DFT results

crystal	symmetry	theory	result
tetragonal Ti₅S₄	I4/m, no. 87	r²SCAN+rVV10	volume per atom 16.3 Å^3/atom
ScVF6	Fm-3m	PBEsol+DMFT	largest persistent d-electron local moment in the paramagnet 1.961 μ_B; instantaneous d-shell moment (maximum over sites) 2.079 μ_B